Ga3AlAs2Bi2 (space group Cm) by r2SCAN => average volume per atom 27.1 Å³ per atom
ordered Mg0.75Zn0.25O (space group Imm2), +2% axial strain in the [100] direction by rSCAN => effective mass of electrons 0.33 mₑ